Calculated properties

| compound | space group | case | functional | remark | substitution energy E_sub [eV] |
|---|---|---|---|---|---|
| rock-salt scandium mononitride | Fm-3m, cubic | Nb_{Sc}, 1 in 16 | r2SCAN meta-GGA | - | 1.27 |
| tetragonal Br2Cl4Cs2Sn | I4/mmm, tetragonal | I_{Br}, 1 in 8 | HSE06 hybrid DFT | doubtful: it includes the strain energy of another functional's geometry | 0.55 |
| cubic Br6Fr2V | Fm-3m, cubic | In_{V}, 1 in 4 | rMS-RPBEl | doubtful: it includes the strain energy of another functional's geometry | 0.33 |
| rhombohedral AsGa6Sb5 | R3, rhombohedral | Pb_{Ga} (site 4 of 4), 1 in 12 | vdW-DF2 | doubtful: it includes the strain energy of another functional's geometry | 0.99 |
| tetragonal Au8Ti | I4/mmm, tetragonal | Pt_{Au} (next to 11 Au and 1 Ti), 1 in 24 | r2SCAN meta-GGA | - | -0.26 |
| rhombohedral ordered Mg0.125Cd0.875Te | R3m, rhombohedral | Se_{Te} (site 2 of 8), 1 in 24 | DFT (PBEsol) | doubtful: it relaxed to a cell whose proportions differ from the given one's by over 8% | -0.30 |
| cubic TiV2 | Fd-3m, cubic | W_{Ti}, 1 in 8 | PET-OMAD-S (machine-learned potential) | - | -0.28 |
| TiCoSi | P31m | Rh substituting for Si (next to 6 Co and 3 Ti), 1 in 9 | DFT (PBEsol) | - | 2.03 |